r²SCAN+rVV10 run on cubic AlSb, interstitial nickel (Niᵢ) finished: r_min(Ni–Al), charge state q = +1 = 2.54 Å, r_min(Ni–Al), charge state q = -2 = 2.29 Å